Computed values

formula, symmetry, case, method, remark, result, measured
MoOS, "P4/nmm, #129", -, r2SCAN+rVV10, -, density of states within about 0.2 eV of the Fermi energy 0.522 states/eV per atom, -
karrooite (MgTi2O5), -, +2% biaxial strain in the (100) plane, optB88-vdW, doubtful, electron band mass 1.85 m_0, -
PbMg2SeTe2, "Imm2, #44", -, BLYP+D3, doubtful, electron band mass 0.87 m_0, -
Sn2S3Se, P3m1, -, HSE06@PBE, -, computed min. direct gap 1.730 eV, -
CoRu3Si4, "Pm, #6", at 8 GPa, PBE, -, magnetic moment 0.05 μB/atom, -
NaCl-type SnS, -, -, PBEsol, -, modulus of rigidity (Hill average) 33.64 GPa; E_Hill 85.21 GPa; C11 154.7 GPa; C12 13.85 GPa; C44 19.49 GPa; ν (Hill average) 0.266, "SnS (Pnma): shear modulus 14.5 GPa (ultrasonic pulse echo), Young's modulus 39.6 GPa (ultrasonic pulse echo), Poisson's ratio 0.37 (ultrasonic pulse echo)"
thortveitite-type In2Ge2O7, -, -1.2% uniaxial strain along [001], PBEsol, -, longest center-to-vertex distance in the In coordination polyhedron 2.211 angstrom; mean lateral strain ε_lat 0.418 %, -
K2PtCl6-type Rb2TiCl6, -, -, HSE06, -, computed min. direct gap 3.505 eV, -
RuOS, "Pmn21, #31", -1.6% biaxial strain in the (001) plane, PBEsol, -, longest center-to-vertex distance in the Ru coordination polyhedron 2.270 angstrom; out-of-plane strain ε_⊥ for the (001) orientation 1.478 %, -
In6GaAs7, R3m, -, SevenNet-0 (machine-learned potential), -, B_0 42 GPa, -
TiSi2O6, "C222, #21", "-3% biaxial strain in the (001) plane, other dimensions held", r2SCAN, -, computed min. direct gap 4.856 eV, -
V2WCrN2, P4mm, -, PBE, -, density of states within about 0.2 eV of the Fermi energy 0.506 states/eV per atom, -
Ni6MnO8, "R-3m, #166", -, PBE, doubtful, magnetic moment 0.20 μB/atom, -
ZnSnO2, -, 2D sheet, HSE06@PBE, -, computed min. direct gap 3.599 eV, -
GeZr2NbO8, "P-4m2, #115", -, PBEsol, -, volume per atom 10.8 Å^3/atom, -
AgAuCuSn, P3m1, -, r2SCAN, -, computed E_g 0.00 eV, -
PbFe2SnO6, R3, -, PBE, -, lattice parameter a 5.460 angstrom; cell length c 14.40 angstrom; density 7.150 g cm⁻³; average nearest-neighbour interatomic distance 2.023 angstrom, -
CrFeCo4Ge2, "R-3m, #166", -2% biaxial strain in the (0001) plane, PBEsol, doubtful, elastic strain energy 13.57 meV per atom, -
CuNi7C2, "P4/mmm, #123", -, PET-OMat-S (machine-learned potential), -, volume per atom 10.4 Å^3/atom, -
Y3Fe6Al2, "Im-3m, #229", -, PBE, -, lattice parameter a 9.013 angstrom, -
Mo4GaCP2, "P-3m1, #164", -, r2SCAN, -, density of states within about 0.2 eV of the Fermi energy 0.577 states/eV per atom, -
FeCoNi2B4, Pmm2, +4.5% shear strain between [100] and [010], PBEsol, -, density of states within about 0.2 eV of the Fermi energy 0.479 states/eV per atom; spin polarization near E_F -0.05 %; highest spin moment of any atom 1.123 μ_B, -
GaAl2P3, "Cm, #8", +1.5% uniaxial strain along [001], PBE, -, computed min. direct gap 1.766 eV, -
CoPSe3, "R-3, #148", -, r2SCAN+rVV10, -, density of states within about 0.2 eV of the Fermi energy 0.361 states/eV per atom, -